Simulation summary

Ba4 Cu1 Li3 P4 (space group #194) was studied in r2SCAN+rVV10, where its formation energy equals -1.04 eV/atom.
Within DFT-r2SCAN, the L21 Ni2MnSn(110) surface is found to have a surface energy of 1.34 J/m2.